{"compound": "H-passivated Si(100)-2×1 surface made up of H–Si–Si–H dimers", "system": "band of the Si-H stretch of SiH bonded to three Si (2 modes per cell) at the reacting site before the step Si-H* + HfBr4 → Si-HfBr3* + HBr, cell covering 1.2 square nanometres", "method": "PBEsol", "remark": "not checked against measurements", "IR intensity per cell from the dynamic dipole normal to the surface [km/mol]": 28}
{"compound": "(101)-oriented alpha-cristobalite SiO₂ with 4.9 Q3 Si-OH surface sites per nm²", "system": "band of the O-H stretch of OH bonded to Hf and Si (one mode per cell) at the reacting site after the step O-HfCl3* + H2O → O-HfCl2(OH)* + HCl (earlier: HfCl4 binds at O-H and loses Cl as HCl), cell covering 1.6 square nanometres", "method": "PBEsol", "remark": "not checked against measurements; the product may have lower forms; rough, from few k-points", "IIR per cell (in-plane, x + y) [km/mol]": 170}